Computed values

Q: What does PBEsol ΔSCF on r2SCAN geometries give for B on Si's site next to Se on Si's site in diamond cubic Si (space group Fd-3m) (charge +1, atom: Se with 1 B at 2.46 Å and 3 Si at 2.50 Å, part of the defect) (remark: such values missed their lab check, which had only other elements; one k-point can split like atoms by about 0.3 eV; less sure, as charge may have moved towards the hole)?
A: The Se 3d core-level shift with respect to Se_Si in the 0 charge state is 0.79 eV.

Task: estimate the r²SCAN result for the B_i–Cl_Cu defect pair in copper (space group Fm-3m) (108-site supercell).
Answer: B–Cl separation in the most stable configuration found 3.39 Å

Task: estimate the transition-state theory on ωB97M-V//r2SCAN+rVV10 result for the reaction Ru(chd)(CO)3 → Ru(chd)(CO)2* + CO (Ru(chd)(CO)3 = tricarbonyl(1,3-cyclohexadiene)ruthenium) at a full inhibitor layer of (dimethylamino)trimethylsilane (bound by SiMe3(NMe2) + H* → SiC3H9* + C2H7N; 2.8 per nm²), less one molecule per cell, on a-SiO2 with a surface OH coverage of 4.1 per nm² (1.45 nm² cell, gas at 10 Pa) (remark: not checked against measurements; one patch of a glass that a learned potential made; the slab has a lower form; with estimated vibrations).
Answer: Arrhenius activation energy for reaction from the adsorbed state (250 °C) 1.48 eV, log10 of the forward rate constant from the adsorbed state (s⁻¹) at 250 °C -0.3 and log10 γ (γ = reaction probability per collision) at 250 °C -12.2

Q: What does scalar-relativistic r2SCAN give for a free pair of neutral argon and cadmium atoms (lowest electronic state found, the interaction energy over the bare nuclei's repulsion) (remark: not checked against measurements)?
A: The screening function at an interatomic distance of 2.2 Å is 0.000348, the screening function at an interatomic distance of 2.4 Å is 0.000208, the screening function at an interatomic distance of 2.6 Å is 0.000124, the screening function at an interatomic distance of 2.8 Å is 7.26e-05, the screening function at an interatomic distance of 3 Å is 4.13e-05 and the screening function at an interatomic distance of 3.25 Å is 1.9e-05.

Q: What does RPBE on rescaled PBEsol geometries give for a free-standing 0.52 nm thick (100) film of Co (space group Fm-3m) (3 atomic layers, 300 K, current along [001]) (remark: not checked against measurements)?
A: The width-normalized ballistic conductance is 10.7 G₀/nm, the Sharvin conductance per unit cross section GSh/A is 1.56 ×10¹⁵ S/m², the ballistic conductance per unit area normalised by its bulk value is 0.950, the (σ/τ)/(σ/τ)_bulk at equal constant τ is 1.10 and the G↑/(G↑ + G↓) in the ballistic limit (↑ = majority spin) is 36 %.

Q: What does optB88-vdW//r2SCAN+rVV10 give for MoCl5 adsorbed on a full inhibitor layer of aniline (bound by aniline + OH* → C6H6N* + H2O; 4.2 per nm²), less one molecule per cell, on a-HfO2 with a surface OH coverage of 6.7 per nm² (1.19 nm² cell) (remark: not checked against measurements; includes a rearrangement of the surface; one patch of a glass that a learned potential made)?
A: The molecular ΔE_ads (negative for binding) is -1.59 eV.

Q: What does HSE06 on r2SCAN geometries give for an O atom (bonded to 3 In and 1 Zn; 2.37 Å from the defect) at interstitial H (charge +1; as a hydroxyl; nearest metals Ga at 2.4 Å, In at 2.5 Å, In at 2.7 Å, In at 2.9 Å and In at 3.0 Å) in amorphous InGaZnO4 (remark: such values missed their lab check; a learned potential made the glass)?
A: The ¹⁷O quadrupole coupling constant (C_Q) is -1.96 MHz.

Q: What does r2SCAN-D4/SMD//B3LYP-D4 give for the aqueous cleavage of the Si-N bond of Si(OH)3-NH2 (a cluster model of silicon nitride) by acid hydrolysis with H3O⁺ (4 further explicit waters, etchant at 1 mol/L, associative path) (remark: this method missed its lab check; in ωB97M-V/SMD it lies below a neighboring minimum, so is no barrier from that side)?
A: The ΔG(separated reactants → TS2) at 25 °C (H transfer) is -20.1 kJ/mol.